Computed values

With r2SCAN, we obtain for tetragonal Mn₂IrCo₂PdGa₂ (space group P-4m2, #115) a formation energy from the elements of -0.43 eV per atom.

Calculations on tetragonal MgPt₅Al₄ (space group P4/mmm, #123) with SevenNet-0 (machine-learned potential) yield a formation energy from the elements of -0.98 eV per atom.

Calculations on hexagonal dilithium peroxide (space group P6₃/mmc, #194) (P63/mmc starting geometry) with PBEsol yield a formation energy from the elements of -1.46 eV per atom. As measured, it has a formation enthalpy of -151.7 kcal/mol for Li2O2, or -1.645 eV/atom (298 K).

With PBEsol, we obtain for NaHgS (space group C2/m) a formation energy from the elements of -0.58 eV per atom.

Calculations on orthorhombic CoCu₄Al₇ (space group Cmm2, #35) with PBEsol yield a formation energy from the elements of -0.13 eV per atom.

With OFR2, we obtain for tetragonal Ba₂Cu₂AsSbF₂ (space group P4mm, #99) (remark: doubtful: it includes the strain energy of another functional's geometry) a formation energy from the elements of -1.78 eV per atom.

Calculations on orthorhombic CaMgS₂ (space group Pmmn, #59) with HSE06 yield a formation energy from the elements of -1.77 eV per atom.

With r2SCAN, we obtain for tetragonal VNbTaO₆ (space group P4₂nm, #102) (FM spin arrangement) a formation energy from the elements of -2.94 eV per atom.

Calculations on tetragonal Rb₂TeCl₄Br₂ (space group I4/mmm, #139) with HSE06 yield a formation energy from the elements of -1.26 eV per atom.

With SevenNet-l3i5 (machine-learned potential), we obtain for RuAsP (space group P2/m) a formation energy from the elements of -0.47 eV per atom.

With optPBE-vdW, we obtain for CrBrI2 (space group Amm2) (remark: not the ground state) a formation energy from the elements of -0.85 eV per atom.

With rVV10, we obtain for triclinic C₁₂H₁₈Cd₂Cl₄N₆S₂ (space group P-1, #2) a formation energy from the elements of -0.28 eV per atom.

Calculations on tetragonal V₂Si (space group I4/mmm, #139) with PET-OMat-S (machine-learned potential) yield a formation energy from the elements of -0.43 eV per atom.

Calculations on monoclinic C₈H₁₀O₄ (space group P2₁, #4) with rVV10 yield a formation energy from the elements of -0.45 eV per atom.

Calculations on monoclinic KBrCl₆ (space group C2/m, #12) with HSE06 (remark: doubtful: it includes the strain energy of another functional's geometry) yield a formation energy from the elements of -0.50 eV per atom.

With SCAN, we obtain for cubic silver hexachlororhenate(IV) (space group Fm-3m, #225) a formation energy from the elements of -0.57 eV per atom.